Calculated properties

Crystal & Symmetry & Case & Method & Remark & Result \\
\hline
hexagonal Sr7H12Br2 & No. 174 & Se_Br center (23-fold site), substitution level 1/4 & r2SCAN+rVV10 & doubtful: a missing or small moment may come from starting with too little spin, or none & calculated largest energy gap near the Fermi level 4.144 eV \\
filled β-Mn-type Ni2Mo3N & - & C_i^{0} center, 24-atom host supercell & GGA-PBEsol & doubtful: the average over energy may be far from the value at the Fermi level itself, and can even change the other way & density of states within about 0.4 eV of the Fermi energy 0.563 states/eV per atom \\
(110)-oriented tetragonal MnTa3 surface & No. 123 & t_film = 8.8 Å & HSE & - & density of states within about 0.2 eV of the Fermi energy 0.715 states/eV per atom \\
rhombohedral ordered Sn0.5Ge0.125Si0.375 & No. 160 & V_Si^{0} center (next to 3 Si and 1 Sn), 32-atom host supercell & HSE & doubtful: the average over energy may be far from the value at the Fermi level itself, and can even change the other way & density of states within about 0.4 eV of the Fermi energy 0.212 states/eV per atom \\
GdH3 & P-3c1 & neutral Gd vacancy, 24-atom cell & TM & doubtful & density of states within about 0.4 eV of the Fermi energy 0.100 states/eV per atom; spin polarisation near the Fermi level 8.69 %; M_tot per cell 6.468 Bohr magnetons; largest single-site spin moment (m_max) 6.782 Bohr magnetons \\
(11-20)-oriented trigonal GaCu4Pt surface & No. 164 & t_film = 4.1 Å & r²SCAN & - & surface energy per unit area 1.4 J/m2 \\
tetragonal YB4 & No. 127 & Cd_Y center, substitution level 1/8 & BEEF-vdW & - & density of states within about 0.4 eV of the Fermi energy 0.126 states/eV per atom \\
rhombohedral Bi2CuCs5 & No. 166 & - & MACE-MPA-0 (machine-learned potential) & - & elastic tensor component C44 3.52 GPa; VRH Poisson's ratio 0.329; polycrystalline longitudinal elastic wave velocity vl 1.994 km/s; aggregate shear-wave velocity VS 1.006 km/s; elastic Debye temperature θD 92.08 K \\